Computed values

GGA-PBEsol gives a Vac_Rh-C_i pair in Rh (No. 225) (remark: not checked against measurements) a formation energy relative to that of C's most stable site of 1.56 eV.

HSE06 predicts that a Vac_Ca-Y_Ca pair in CaF2 (No. 225) (charge-state-specific ground-state geometry) (remark: the supercell may bias an open shell's anisotropy; not checked against measurements) has a change in formation energy at a hydrostatic volume change of -1.5% (charge 0) of 43 meV, a change in formation energy at a hydrostatic volume change of +1.5% (charge 0) of -54 meV, a change in formation energy at -2% biaxial strain in the (001) plane in the most favourable orientation (charge 0) of -5 meV, a change in formation energy at +2% biaxial strain in the (001) plane in the most favourable orientation (charge 0) of -241 meV, a change in formation energy at -1% strain under uniaxial stress along [110] in the most favourable orientation (charge 0) of 1 meV and a change in formation energy at +1% strain under uniaxial stress along [110] in the most favourable orientation (charge 0) of -28 meV.

RPBE//rev-vdW-DF2 gives the reaction N(CH3)2* → CH3NCH2* + H* on Al-terminated θ-CuAl2(001) precovered with 13.7 O per nm² (1.46 nm² cell) (remark: the surface itself rearranges; the layer rearranges into a lower form than its reference; the layer has a lower arrangement that the search missed; the barrier may be too high, as the path starts above the reactants' lowest state; counts from the reactant's rearranged layer; the top may be too high, as its layer is in a higher form than the reactant's; may include a further rebuilding of the surface) an activation barrier from the adsorbed reactant of 2.25 eV.

r²SCAN molecular dynamics predicts that the recoil ejection of H from the surface of H-terminated Si0.5Ge0.5(100)-(2×1) (one H per dimer atom) after addition of 3.3 HF per nm² (one trajectory with 3.356 eV imparted along the outward normal to H lying 1.79 Å below the uppermost atom and held to the surface by 1 H-Ge bond, 1.22 nm² surface cell at 0 K) has a rise of the H (at 2.25 fs) of 0.53 Å, a rise of the H (at 5.28 fs) of 1.05 Å, a rise of the H (at 9.82 fs) of 1.56 Å, a rise of the H (at 16.24 fs) of 2.04 Å and a rise of the H (at 24.46 fs) of 2.51 Å.